Simulation summary

ωB97M-V//ωB97X-D3(BJ) predicts that the gas-phase GaF3 + Al(C2H5)3 ligand-exchange product complex before dissociation into Ga(C2H5)F2 and Al(C2H5)2F (in the singlet electronic state) (remark: not checked against measurements) has a ΔH(298 K) relative to separated reactants of -327.2 kJ/mol.
PBE0-D3(BJ) predicts that the gas-phase reaction AsMe2(nPr) → AsMe2 + nPr has an As-C bond length to the leaving ligand in the reactant of 1.970 Å, a cumulative Wiberg-Mayer bond order of the leaving ligand to the remaining fragment of 0.95, a relaxed bond stiffness (inverse compliance) of the bond being cleaved of 239 N/m, a q_Bader(leaving ligand) in the reactant of -0.28 e and a De to unrelaxed fragments of 301 kJ/mol.
RPBE//r2SCAN+rVV10 predicts that the etch step CHF3(g) → CHF (on 1 N) + 2 F (each on 1 Si), with the surface's Si-N parted (CHF3 breaking its C-F bond) on bare β-Si3N4(0001) (1.50 nm² cell) (remark: not checked against measurements; the surface is metastable, as it has a lower form) has an energy barrier measured from the path's initial state of 0.20 eV, a ΔETS vs. isolated reactants of 0.14 eV and a ΔE‡_rev of 4.75 eV.
r2SCAN+rVV10 on r2SCAN geometries gives V interstitial in a-SiO2 (lowest-energy site per supercell, averaged over supercells) (remark: not checked against measurements; a learned potential made the glass) a (+3/+2) defect level above the top of the valence band of 0.03 eV, a (+2/+1) defect level above the top of the valence band of 3.11 eV and a (+1/0) defect level above the top of the valence band of 3.90 eV.
one-shot HSE06 on r2SCAN+rVV10 orbitals and geometries gives Pmn21-HfO2 (polar orthorhombic) as a freestanding (101) slab 6 cation layers thick (indexed on a 3.4 × 5.1 × 3.8 Å cell, 1×2 cell, with 1 × (O²⁻ added on the positive face and O²⁻ taken off on the negative face) per 52 Å² cell) (remark: not checked against measurements) a bulk energy of the parent phase with respect to monoclinic P21/c bulk of 136.2 meV per cation.
r2SCAN molecular dynamics gives a recoiling Si atom in Si (space group Fd-3m) (individual trajectory, 144-atom cell, T = 0 K, struck atom bound to 4 Si atoms and given 10.9 eV of kinetic energy, directed about 3° from [-1-1-1] and 69° from the direction of a bonding partner, Si atom 4.0 Å forward along the recoil axis at a lateral offset of 2.0 Å) a primary knock-on atom (PKA) kinetic energy Ek at a simulation time of 3.92 fs of 10.34 eV, a primary knock-on atom (PKA) kinetic energy Ek at a simulation time of 5.26 fs of 10.00 eV, a primary knock-on atom (PKA) kinetic energy Ek at a simulation time of 8 fs of 9.27 eV, a primary knock-on atom (PKA) kinetic energy Ek at a simulation time of 10.84 fs of 8.58 eV, a primary knock-on atom (PKA) kinetic energy Ek at a simulation time of 16.87 fs of 7.38 eV and a primary knock-on atom (PKA) kinetic energy Ek at a simulation time of 25.13 fs of 5.75 eV.
r2SCAN+rVV10//rev-vdW-DF2 predicts that Ir(CH3C(CH2)CH3)F5 adsorbed on IrAl(110) terminated by both Al and Ir atoms (remark: the same calculation in rev-vdW-DF2 missed its lab check) has a formation energy referenced to solid Ir and gas-phase CH4, HF and H2 of 3.21 eV.
DFT (r2SCAN) gives an O atom (bonded to 2 Ga and 1 Zn at 1.82 to 2.05 Å) in non-crystalline In–Ga–Zn oxide with [In]:[Ga]:[Zn] = 1:3:2 (melt-quench model no. 1, without defects) (remark: such values missed their lab check; a learned potential made the glass) a ¹⁷O QCC (C_Q) of 5.24 MHz and an asymmetry parameter η of the electric field gradient tensor of 0.59.
LAK + Landauer transport gives the CsCl-type NiAl Σ3 (112)[1-10] symmetric tilt boundary with Sn replacing Al (solute coverage 2.49 atoms/nm²) (remark: the same calculation in r2SCAN missed its lab check on pure metals' clean boundaries; may not be converged) a solute-induced increase in specific grain boundary resistance of 0.026 fΩ m², a Sharvin-corrected specific resistance of 0.332 fΩ m², an average electron reflection coefficient of 25.7 % and an area-normalised Landauer conductance, G/A of 0.7764 ×10¹⁵ S/m².
r2SCAN+rVV10 gives wurtzite-structure AlN containing 16.7 at.% calcium and 16.7 at.% silicon relative to total cations ((0001) film, biaxial strain ε = +3%, one Al32Ca8Si8N48 quasirandom cell, no domain walls) (remark: not checked against measurements) a piezoelectric coefficient e33 of 1.69 C/m2, a piezoelectric coefficient e31 of -0.33 C/m2, a piezoelectric coefficient e15 of -0.12 C/m2 and a piezoelectric modulus e31,f of a laterally clamped film of -0.99 C/m2.
PBEsol (partly with r2SCAN force constants) + T-matrix and Boltzmann transport predicts that a copper atom occupying an aluminum lattice site (Cu_Al) in α-Al2O3 (space group R-3c) (charge state -2, off-center Cu, free-carrier scattering neglected, defect concentration 1×10²⁰ cm⁻³, 300 K, RTA) (remark: the same calculation in r2SCAN missed its lab check on dopants that give free carriers; the defect's scattering is probably a little low; may not be converged in the phonon mesh) has a cut-off frequency below which phonon modes account for 50% of the lattice heat conduction of 4.6 THz and a phonon mean free path (MFP) at which cumulative κ reaches 50% of the total of 37 nm.
ωB97X-D3(BJ) gives gaseous HfCl(NH2) (name: amidochlorohafnium) a ZPE correction of 0.677 eV, a lowest normal-mode frequency (harmonic) of 84 cm⁻¹ and a highest harmonic frequency ω_max of 3655 cm⁻¹.
DD-r2SCAN gives a hydrogen–carbon defect pair (H_i–C_Si) in 4H-SiC (ground-state configuration in each charge state) (remark: not checked against measurements) a relaxation volume for q = -1, EF at the VBM of -0.9 Å³, a charge-state -1 relaxation volume, Fermi level pinned to the conduction band edge of -1.4 Å³, a formation energy shift per percent of tensile biaxial (001) strain, q = -1, at EF = EV of -31 meV/%, a lowest slope of formation energy vs. tensile strain among defect orientations, uniaxial stress along [100], charge -1, Fermi level at the valence band maximum of -71 meV/% and a strain coefficient of the formation energy (tension positive) for uniaxial loading along [100] with free lateral relaxation, most positive over orientations, charge -1, Fermi level at EV of 105 meV/%.
harmonic transition-state theory on RPBE//rev-vdW-DF2 gives CH2NH(a) → CH2N(a) + H(a) on NiSi(111)-Ni/Si a log10(kf/s⁻¹) at 200 °C of -0.8, a log10(kf/s⁻¹) at 300 °C of 1.7, a log10(kf/s⁻¹) at 400 °C of 3.5, a log10 of the reverse rate constant in s⁻¹ at 300 °C, per site at unit coverages of 0.2 and a log10 of the reaction probability per gas-surface collision at 300 °C of -2.3.
RPBE//rev-vdW-DF2 predicts that the adsorbed COH species on the N-terminated (10-11) facet of ε-phase TaN (remark: the same calculation in rev-vdW-DF2 missed its lab check) has an energy of formation from CH4(g), H2O(g) and H2(g) of 1.48 eV.
r2SCAN+rVV10 predicts that a surface Ru atom (bonded to 9 Ru, and to C of the adsorbate; level with the adsorbate-free surface's top heavy atom) beside intact adsorbed benzaldehyde on bare Ru(0001) (coverage 0.99 per nm²) has a shortest Ru-Ru bond distance of 2.61 Å, a largest bond length d(Ru–Ru) of 2.74 Å and a r(Ru_surf–C_ads) of 2.19 Å.
r2SCAN-D4//ωB97X-D3(BJ) gives the gas-phase dissociative ionization e⁻ + SbEtCl2 → SbCl2 + C2H5⁺ + 2 e⁻ (remark: not checked against measurements) a 0 K thermochemical limit for the reaction of 10.45 eV.
rev-vdW-DF2//r2SCAN+rVV10 gives AlCl3 adsorbed on a full inhibitor layer of (dimethylamino)trimethylsilane (bound by SiMe3(NMe2) → SiC5H14N* + ½ H2; 2.0 per nm²) on W(110) (clean surface) (1.48 nm² supercell) (remark: not checked against measurements) a molecular adsorption energy (negative if bound) of -1.26 eV.
rev-vdW-DF2 gives CH3C(CH3)CH3 adsorbed on Ru/Si-terminated CsCl-type RuSi(110) (remark: this method missed its lab check) a formation energy ΔEf with respect to gaseous CH4 and H2 of 2.31 eV.
DFT (PBEsol) predicts that a lone Ni ad-atom on Al(111) (remark: the same calculation in r2SCAN+rVV10 missed its lab check on metal adatoms) has an E_ads (vs. isolated atom, negative = bound) of -4.683 eV.
B2GP-PLYP-D3(BJ)//ωB97X-D3(BJ) gives the gas-phase dissociation AlH(NH3) → Al(NH3) + H (remark: not checked against measurements; a structure keeps a stray imaginary mode) a bond dissociation energy D_0 of 2.99 eV.
rev-vdW-DF2 predicts that an adlayer of C6H6 on Si-terminated hexagonal MoSi2(10-11) (1.78 nm² cell) has a WF at 0.6 per nm² of 4.92 eV, a q_Bader per adsorbate (average, 0.6 nm⁻²) of 0.00 e, a WF at 1.1 per nm² of 4.80 eV, a q_Bader per adsorbate (average, 1.1 nm⁻²) of 0.00 e, a WF at 1.7 per nm² of 4.77 eV and a q_Bader per adsorbate (average, 1.7 nm⁻²) of -0.01 e.
r2SCAN+rVV10 predicts that the reaction O-H* + MoCl5 → O-MoCl4* + HCl on amorphous Ta2O5 with 4.7 OH per 100 Å² of surface (1.27 nm² supercell) (remark: this method missed its lab check on barriers; a higher saddle may lie on the way; includes a surface proton's move; one patch of a glass that a learned potential made; other bonds change too; the slab has a lower form) has a barrier height measured from the adsorbed state of 0.40 eV.
HSE06 ΔSCF on r2SCAN geometries gives an O atom (neighbours Zn at 1.92 Å (which has 4 O), Zn at 1.94 Å (4 O), Ga at 1.95 Å (5 O), Zn at 2.05 Å (5 O); 2.42 Å from the defect) at interstitial H (charge -1; as H on metal; nearest metals Ga at 1.6 Å, Ga at 2.0 Å, Zn at 2.6 Å, Zn at 3.1 Å and In at 3.3 Å) in non-crystalline In–Ga–Zn oxide with [In]:[Ga]:[Zn] = 2:1:3 (remark: not checked against measurements; a learned potential made the glass; usually not the lowest form at this charge; without the cell's charged background, about 0.2 eV higher per unit of positive charge) a core-electron binding energy shift ΔCEBE of O 1s from the O mean in the defect-free film of -0.24 eV.